DFT results

Formula; Space group; observed; Functional; Remark; Calculated energy gap [eV]
PH4Cl3; Cmc21; -; r2SCAN+D4; -; 5.33
LiBF4; I-42m; -; r2SCAN0; -; 12.58
CaCdF4; I41/amd; -; DFT-r2SCAN; -; 5.15
LiCaBO3; P-1; -; DFT-HSE06; -; 6.48
ThI2Cl2; Imma; -; r2SCAN+rVV10; -; 2.98
LiSiBO4; I-4; -; DD-r2SCANH; -; 11.09
BaSr2WO6; R3; -; PBE0; -; 5.33
Y4O4BrCl3; P4mm; -; DFT-PBE; -; 4.88
La2Fe5Ni12; P63/mmc; -; DFT-r2SCAN; -; 0.00
Hf5BeTe2; I4/mcm; -; r2SCAN+rVV10; -; 0.00
RbAuF4; I4/mcm; -; DFT-HSE06; -; 4.72
WF3; R-3c; -; DFT-HSE06; -; 3.53
NaNO2; Imm2; optical gap = 3.14 eV (single crystal, 298 K, approximate, optical absorption edge); G0W0 with spin-orbit coupling; -; 7.09
Li2PtGe; F-43m; -; r2SCAN+rVV10; -; 0.00
Bi2Ge2Te3Se2; P-3m1; -; DFT-HSE06; -; 1.04
LiTaO3; Pnna; LiTaO3 (R3c): band gap = 4.7 eV; DFT-HSE06; -; 4.72
TaNbO2F6; C2; -; r2SCAN+rVV10; -; 4.21
berndtite (SnS2); P-3m1; band gap = 2.21 eV (CdI2 type, single crystal, 300 K, indirect, allowed transitions, optical absorption); HSE06+D3; -; 2.19
U3B2N3; Cmmm; -; DFT-r2SCAN; -; 0.00
KCaBi; Pnma; -; DFT-HSE06; -; 1.51
Rb2AsTe3; P-1; -; DFT-HSE06; -; 1.34
Tb3Os; Pnma; -; DFT-r2SCAN; 4f levels left out; 0.00
BaSn2S4; C2; -; DFT-r2SCAN; -; 1.76
Ca2EuPt3P3; P-62m; -; DFT-PBE; -; 0.00